[scalar-relativistic PBE0] two-atom system of uncharged Be and C in free space, most stable electronic state found, E = 0 for the dissociated atoms (remark: not checked against measurements): interaction energy at a separation of 0.05 Å = 5144.6 eV, interaction energy at a separation of 0.07 Å = 3318.3 eV, interaction energy at a separation of 0.1 Å = 2024.4 eV, interaction energy at a separation of 0.125 Å = 1456.0 eV, interaction energy at a separation of 0.15 Å = 1093.2 eV, interaction energy at a separation of 0.2 Å = 662.6 eV
[RPBE//rev-vdW-DF2] nickel adatom layer on the silicon-terminated NiSi₂(111) surface, simulation cell of 1.15 nm² in the surface plane (remark: not checked against measurements; the surface itself rearranges): mean formation energy per adsorbate under Ni-rich conditions (μ_Ni of the bulk solid) at 13.0 nm⁻² = -0.35 eV, mean formation energy per adsorbate under Ni-rich conditions (μ_Ni of the bulk solid) at 15.6 nm⁻² = -0.36 eV, mean formation energy per adsorbate under Ni-rich conditions (μ_Ni of the bulk solid) at 16.5 nm⁻² = -0.31 eV, mean formation energy per adsorbate under Ni-rich conditions (μ_Ni of the bulk solid) at 18.2 nm⁻² = -0.23 eV
[r2SCAN+rVV10//rev-vdW-DF2] reaction NH₃* + I* → NH₂* + HI* on the Al/Co-terminated CoAl(110) surface (remark: the same calculation in rev-vdW-DF2 missed its lab check; the slab's lower magnetic state isn't used): energy barrier measured from the isolated adsorbed reactants = 2.13 eV
[hybrid DFT (HSE06)] beta-Si3N4 [P63/m], P on N's site, charge +1, spin 1/2, on the N site with 3 Si at a mean 1.73 Å, about C3h symmetry, nucleus: Si with 4 N at 1.73 to 1.76 Å, 3.38 Å from the atom with the most spin, mean of 6 alike (remark: this charge is never the stable one; the isotropic part lacks core polarization): ²⁹Si a_iso = 2.84 MHz, anisotropic HF interaction constant b for ²⁹Si (defined by A∥ = a + 2b) = -0.51 MHz
[RPBE] NiAl₃ [Pnma], Alᵢ (remark: not checked against measurements; its lowest form is Al on Ni's site plus Ni interstitial): effective defect formation energy in the stoichiometric compound at 300 °C = 1.84 eV, E_bind (Al on Ni's site and Ni interstitial, energy released on pairing) = 0.71 eV
[PBEsol ΔSCF on r2SCAN+rVV10 geometries] α-cristobalite SiO2(101) with 2.4 OSiMe3 and 2.4 OH per nm², Cl atom (bonded to Hf; accepting an H bond from O; one of 4 alike) of intact adsorbed HfCl4, coverage 0.61 per nm² (remark: not checked against measurements; one of several forms of this termination): chemical shift ΔEb of the chlorine 2p3/2 binding energy relative to chlorine bonded to hafnium in HfCl₄ vapour = -2.05 eV
[HSE06 on r2SCAN+rVV10 geometries] As dopant on the N sublattice at the (101̄0)-plane 180° domain wall in wurtzite AlN, inversion boundary IDB* with zigzag structure, defect with q = 0, periodic wall area 93 Å² per defect (remark: not checked against measurements): defect-to-DW binding energy (positive means attraction) = 0.038 eV, absolute domain-to-domain energy difference of the defect = 0.000 eV
[PBE0-D3(BJ) on r2SCAN+rVV10 geometries] amorphous Al3O3N, reaction Al-O + H2O → Al-OH + H-O of one molecule with one Al-O bond, at one 1.74 Å bond picked for a low transition state, with the attacked Al bonded to 3 O and 1 N, and the leaving O to 3 Al at angles of 117° and 126° to the bond (remark: barely checked against measurements; a learned potential made the glass; other bonds change too; probably about 0.2 eV too low, to judge by coupled cluster on molecules; the search is unsure in glasses with a metal; the attacked bond doesn't fully break): ETS (vs. free gas + empty glass) = 0.28 eV